Calculated properties

Calculations on substitutional Si on the Al site (Si_Al) in corundum (Al₂O₃) (charge state -1) with GGA-PBEsol (remark: rough, as a distortion around the defect is nearly unstable) yield a bond-stretching force constant k between Si and its nearest O neighbor of 0.7 eV/Å², a bond-stretching force constant between silicon and its 2nd closest oxygen atom of 0.6 eV/Å², a Si–O stretching force constant for the 3rd nearest O atom of 0.2 eV/Å², a Si–O stretching force constant for the 4th nearest O atom of 0.1 eV/Å² and a radial spring constant between silicon and the 5th to 6th closest oxygen atoms of 0.4 eV/Å².